Task: estimate the ωB97M-V//ωB97X-D3(BJ) result for gaseous W(C2Me2)(CO)4⁻ (anion of: (2-butyne)tetracarbonyltungsten).
Answer: ground state multiplicity M 2

Q: What does ωB97M-V//ωB97X-D3(BJ) give for gaseous ZrBr2 (name: zirconium dibromide)?
A: The ground state multiplicity M is 3.

Task: estimate the ωB97M-V//ωB97X-D3(BJ) result for gaseous Mo(CO)3(PF3) (name: tricarbonyl(trifluorophosphine)molybdenum).
Answer: ground state multiplicity M 1

Task: estimate the ωB97M-V//ωB97X-D3(BJ) result for gaseous NiCl.
Answer: multiplicity of the most stable spin state 2

Task: estimate the ωB97M-V//PBE0-D3(BJ) result for gaseous Cu(hfac)2 (hfac: hexafluoroacetylacetonato).
Answer: electronic ground-state spin multiplicity 2

Task: estimate the ωB97M-V//ωB97X-D3(BJ) result for gaseous TiMeCl2⁺ (cation of: dichloro(methyl)titanium).
Answer: ground state multiplicity M 1

Q: What does ωB97M-V//PBE0-D3(BJ) give for gaseous IrBr2 (remark: spin-orbit coupling is treated only roughly)?
A: The electronic ground-state spin multiplicity is 4.

Task: estimate the ωB97M-V//PBE0-D3(BJ) result for gaseous ZrCl (remark: spin-orbit coupling is treated only roughly; a ground state's spin is unsure).
Answer: electronic ground-state spin multiplicity 4

Task: estimate the ωB97M-V//ωB97X-D3(BJ) result for gaseous Sn(allyl)⁻ (rearranged, anion of: (allyl)tin).
Answer: ground state multiplicity M 3

Task: estimate the ωB97M-V//ωB97X-D3(BJ) result for gaseous MoClBr4⁺ (cation of: tetrabromochloromolybdenum) (remark: a ground state's spin is unsure).
Answer: ground state multiplicity M 1

Task: estimate the ωB97M-V//PBE0-D3(BJ) result for gaseous MoO2Br.
Answer: electronic ground-state spin multiplicity 2

Q: What does ωB97M-V//ωB97X-D3(BJ) give for gaseous Ir(cyclo[CH2CHCHCHCHCH])(EtCp)?
A: The multiplicity of the most stable spin state is 2.

Q: What does ωB97M-V//PBE0-D3(BJ) give for gaseous Ni(nacnac)2 (nacnac: N,N'-dimethyl-2,4-pentanediiminato)?
A: The electronic ground-state spin multiplicity is 3.

Q: What does ωB97M-V//ωB97X-D3(BJ) give for gaseous VCp2 (name: bis(cyclopentadienyl)vanadium)?
A: The ground state multiplicity M is 4.

Task: estimate the ωB97M-V//PBE0-D3(BJ) result for gaseous AuMe3(vtms) (vtms: vinyltrimethylsilane).
Answer: electronic ground-state spin multiplicity 1

Task: estimate the ωB97M-V//PBE0-D3(BJ) result for gaseous CoCp(cod) (cod: 1,5-cyclooctadiene).
Answer: electronic ground-state spin multiplicity 1

Task: estimate the ωB97M-V//ωB97X-D3(BJ) result for gaseous OsCl⁺ (cation of: osmium monochloride).
Answer: ground state multiplicity M 5

Q: What does ωB97M-V//ωB97X-D3(BJ) give for gaseous IrS2 (name: iridium disulfide) (remark: spin-contaminated)?
A: The ground state multiplicity M is 2.

Q: What does ωB97M-V//ωB97X-D3(BJ) give for gaseous CrS2 (name: chromium disulfide) (remark: spin-contaminated)?
A: The ground state multiplicity M is 3.

Q: What does ωB97M-V//ωB97X-D3(BJ) give for gaseous IrCp(NH3)⁻ (rearranged, anion of: ammine(cyclopentadienyl)iridium)?
A: The ground state multiplicity M is 2.

Task: estimate the ωB97M-V//ωB97X-D3(BJ) result for gaseous Nb(NH2)⁻ (anion of: amidoniobium).
Answer: ground state multiplicity M 4

Q: What does ωB97M-V//ωB97X-D3(BJ) give for gaseous RuH3⁻ (anion of: ruthenium trihydride) (remark: a ground state's spin is unsure)?
A: The ground state multiplicity M is 1.

Task: estimate the ωB97M-V//ωB97X-D3(BJ) result for gaseous CH3⁻ (anion of: methyl radical).
Answer: ground state multiplicity M 1

Task: estimate the ωB97M-V//ωB97X-D3(BJ) result for gaseous CrOCl2 (name: dichlorooxochromium).
Answer: ground state multiplicity M 3

Task: estimate the ωB97M-V//ωB97X-D3(BJ) result for gaseous W(OMe)2 (name: dimethoxotungsten) (remark: a ground state's spin is unsure).
Answer: ground state multiplicity M 3

Q: What does ωB97M-V//ωB97X-D3(BJ) give for gaseous Ru(Me-amd)(CO)2⁺ (cation of: dicarbonyl(N,N'-dimethylacetamidinato)ruthenium) (remark: a ground state's spin is unsure)?
A: The ground state multiplicity M is 1.

Task: estimate the ωB97M-V//ωB97X-D3(BJ) result for gaseous CH2 (name: methylene).
Answer: ground state multiplicity M 3

Q: What does ωB97M-V//ωB97X-D3(BJ) give for gaseous InMe(iPr)⁻ (anion of: isopropyl(methyl)indium)?
A: The ground state multiplicity M is 1.

Q: What does ωB97M-V//ωB97X-D3(BJ) give for gaseous Ta(NtBu)H2⁻ (anion of: (tert-butylimido)dihydridotantalum) (remark: a ground state's spin is unsure)?
A: The ground state multiplicity M is 3.

Task: estimate the ωB97M-V//PBE0-D3(BJ) result for gaseous AgEt.
Answer: electronic ground-state spin multiplicity 1

Task: estimate the ωB97M-V//ωB97X-D3(BJ) result for gaseous RuO⁺ (cation of: ruthenium monoxide) (remark: a ground state's spin is unsure).
Answer: ground state multiplicity M 2

Q: What does ωB97M-V//ωB97X-D3(BJ) give for gaseous AsO2⁻ (anion of: arsenic dioxide)?
A: The ground state multiplicity M is 1.